* RhPt2Au (space group R-3m): r²SCAN absorption of a small sphere in water (400 to 700 nm) 13 μm²/μm³, absorption of a small sphere in water (700 to 1350 nm) 2.7 μm²/μm³
* Cr2FeNi (space group Pmmm): r²SCAN absorption of a small sphere in water (400 to 700 nm) 10 μm²/μm³, absorption of a small sphere in water (700 to 1350 nm) 3.1 μm²/μm³
* rhombohedral Y2RhTe (space group R3m): r²SCAN+rVV10 absorption of a small sphere in water (400 to 700 nm) 13 μm²/μm³, absorption of a small sphere in water (700 to 1350 nm) 5.1 μm²/μm³
* tetragonal ordered Sr0.5Ca0.5Ni4Sn2 (space group I422): r²SCAN absorption of a small sphere in water (400 to 700 nm) 21 μm²/μm³, absorption of a small sphere in water (700 to 1350 nm) 7.8 μm²/μm³
* BaSrCuGeSi2 (space group Fmmm): r²SCAN absorption of a small sphere in water (400 to 700 nm) 11 μm²/μm³, absorption of a small sphere in water (700 to 1350 nm) 5.3 μm²/μm³
* orthorhombic Ca3In2Ga3 (space group Cmcm): r²SCAN absorption of a small sphere in water (400 to 700 nm) 13 μm²/μm³, absorption of a small sphere in water (700 to 1350 nm) 4.2 μm²/μm³
* orthorhombic Sc2Zn7 (space group Cmcm): r²SCAN absorption of a small sphere in water (400 to 700 nm) 14 μm²/μm³, absorption of a small sphere in water (700 to 1350 nm) 3.7 μm²/μm³
* Ni5Pt4Au (space group P4/mmm): r²SCAN absorption of a small sphere in water (400 to 700 nm) 15 μm²/μm³, absorption of a small sphere in water (700 to 1350 nm) 3.1 μm²/μm³
* tetragonal Sc4ZrNi (space group P4/mmm): r²SCAN absorption of a small sphere in water (400 to 700 nm) 21 μm²/μm³, absorption of a small sphere in water (700 to 1350 nm) 6.3 μm²/μm³
* La5AuAl19 (space group I4mm): r²SCAN absorption of a small sphere in water (400 to 700 nm) 11 μm²/μm³, absorption of a small sphere in water (700 to 1350 nm) 4.4 μm²/μm³
* orthorhombic BaCoSi2 (space group Pmmn): r²SCAN absorption of a small sphere in water (400 to 700 nm) 20 μm²/μm³, absorption of a small sphere in water (700 to 1350 nm) 4.9 μm²/μm³
* Y2Au3InAl4 (space group P-4m2): r²SCAN absorption of a small sphere in water (400 to 700 nm) 16 μm²/μm³, absorption of a small sphere in water (700 to 1350 nm) 7.8 μm²/μm³
* hexagonal LaAgCd (space group P-6m2): r²SCAN absorption of a small sphere in water (400 to 700 nm) 28 μm²/μm³, absorption of a small sphere in water (700 to 1350 nm) 4.3 μm²/μm³
* tetragonal BaPtIn3 (space group I4mm): r²SCAN absorption of a small sphere in water (400 to 700 nm) 24 μm²/μm³, absorption of a small sphere in water (700 to 1350 nm) 4.7 μm²/μm³
* tetragonal SrTiPd6 (space group P4/mmm): r²SCAN absorption of a small sphere in water (400 to 700 nm) 13 μm²/μm³, absorption of a small sphere in water (700 to 1350 nm) 2.7 μm²/μm³
* orthorhombic Ba2Rh2Cu (space group Immm): r²SCAN absorption of a small sphere in water (400 to 700 nm) 15 μm²/μm³, absorption of a small sphere in water (700 to 1350 nm) 5.3 μm²/μm³